Simulation summary

tetragonal ordered AlSb0.5As0.5 [P-4m2], Sn_Sb, atomically ordered alloy; HSE06 (remark: spin-orbit coupling matters here, and is left out; not checked against measurements); acceptor level (0/−) above E_v: 0.53 eV; acceptor level (0/−) below E_c: 0.82 eV
clean Ru(0001) surface, surface Ru atom (bonded to 9 Ru, and to W of the adsorbate; 0.1 Å below the adsorbate-free surface's top heavy atom) beside intact adsorbed W(NtBu)2(NMe2)2, adsorbate coverage of 0.63 per nm²; r2SCAN on r2SCAN+rVV10 geometries (remark: partly dissociated, with a bond stretched by over 18%; at best metastable, as a reacted form is lower); Ru Bader charge (ground state): -0.20 e; Bader charge on Ru in the core-hole state, including the charge of the hole: -0.49 e
surface-fluorinated β-Ga2O3(010), 11.6 F nm⁻², reaction Ga* + 3 F* + 3 NH3(g) → Ga vacancy + Ga(NH2)3(g) + 3 HF(g) at a top Ga atom (originally bonded to 3 F and 2 O), surface unit cell of 1.37 nm²; HSE06-D3(BJ)//r2SCAN+rVV10 (remark: r2SCAN+rVV10 missed its lab check on which materials etch; the surface is metastable, as it has a lower form); overall energy of reaction per atom etched: 5.60 eV
β-Si3N4(0001) with F and NH coverages of 6.0 and 6.0 nm⁻², etch step (*N)2SiF2 + CH3F(g) → (*N)SiF3 + *N(CH3) (CH3F breaking the Si-N back bond; once the site has reacted with 1 HF; the site also has a dative bond to *NH2), 1.50 nm² supercell; r2SCAN+rVV10 (remark: not checked against measurements; other bonds change too); energy of reaction from isolated reactants to product at the most favorable site sampled: -0.27 eV
the reaction Ir(hfac)* + O* → Ir(CF3C(O)CC(CF3)O)* + OH* on Ir(100), hfac: hexafluoroacetylacetonate; RPBE//rev-vdW-DF2 (remark: this method puts whole depositions too far uphill); ΔE_r (each adsorbed species calculated separately): -0.50 eV
AlN, Zn_Al–Be_Al center, charge -1, spin 1/2, about Cs symmetry, nucleus: N with 3 Al at 1.85 to 1.86 Å and 1 Zn at 1.96 Å, 3.32 Å from the atom with the most spin; PBEsol on HSE06 geometries; isotropic ¹⁴N hfcc: 0.85 MHz; dipolar hyperfine coupling T of ¹⁴N (A∥ = A_iso + 2T): 2.31 MHz; ¹⁴N nuclear quadrupole coupling constant: 0.91 MHz; site spin magnetisation (Voronoi-cell integration): 0.044 electrons
hydrogen transfer from adsorbed Ta(CH3O)2(NH3) to the N-terminated ε-TaN(10-11) surface to form adsorbed Ta(CH3O)2(NH2); rev-vdW-DF2 (remark: this method puts whole depositions too far uphill); ΔE_r (each adsorbed species calculated separately): -1.40 eV
O vacancy in amorphous Ga–Zn–O with a cation ratio Ga:Zn of 5:1; r²SCAN (remark: a learned potential made the glass; not checked against measurements; the RPA puts such levels lower in energy); σ[ε(+2/0)] over samples, each charge at its lowest-energy site: 0.12 eV